Computed values

At the PBEsol level, Ta substituting for Co in Co3Si (P63/mmc) (1 in 18) shows an electronic DOS in a window of about ±0.4 eV centered on the Fermi energy of 1.226 states/eV per atom.
According to r2SCAN, a Sc_{Zr} center in RhZrBa2O6 (Fm-3m, cubic) (1 in 4) has an electronic DOS in a window of about ±0.4 eV centered on the Fermi energy of 0.321 states/eV per atom, an electron spin polarization in an energy window around EF of -76.28 %, a total spin moment per cell of 5 μB and a maximum local spin moment of 0.718 μB.
According to BLYP, a Lu_{La} center in CuPdLaCa (F-43m, cubic) (1 in 8) has an electronic DOS in a window of about ±0.4 eV centered on the Fermi energy of 0.664 states/eV per atom.
According to PBEsol, a Pd_{Ni} center (next to 6 Fe and 6 Ni) in Ni7Fe2 (P-31m, trigonal) (1 in 21) has an electronic DOS in a window of about ±0.4 eV centered on the Fermi energy of 1.117 states/eV per atom, an electron spin polarization in an energy window around EF of -55.28 %, a total spin moment per cell of 28.97 μB and a maximum local spin moment of 2.648 μB.
According to r2SCAN, a neutral V_{La} center in RhRuLaAs2 (I-4m2, tetragonal) (25-atom cell) has an electronic DOS in a window of about ±0.4 eV centered on the Fermi energy of 0.483 states/eV per atom.
According to r2SCAN, Ir6MoTa5 (Cm, monoclinic) (middle pair) has an electronic DOS in a window of about ±0.4 eV centered on the Fermi energy of 0.669 states/eV per atom.
According to r2SCAN, a neutral H_{i} center in Al2Hf6N (Fm-3m, cubic) (36-atom cell) has an electronic DOS in a window of about ±0.4 eV centered on the Fermi energy of 0.676 states/eV per atom.
According to r2SCAN, a neutral V_{Cu} center in Cu4Nb4TaSi4 (I4/m, tetragonal) (26-atom cell) has an electronic DOS in a window of about ±0.4 eV centered on the Fermi energy of 0.340 states/eV per atom.